First-principles data

Calculations on rhombohedral RbBrCl₂ (R3̄m) ((0001) in-plane biaxial strain of +1%) with evGW@r2SCAN yield a calculated minimum direct band gap of 6.562 eV.
Calculations on S (C2/c) (at 6 GPa) with HSE06+D3 yield a calculated minimum direct band gap of 2.437 eV.
With PBEsol, we obtain for tetragonal Ba₂TiSnO₆ (P4/mmm) (under +3.6% shear between [001] and [110]) a calculated minimum direct band gap of 2.906 eV.
With Hartree-Fock, we obtain for PbMg4S3Se2 (Imm2) (on the lattice of PbCd4S3Se2) a calculated minimum direct band gap of 7.567 eV.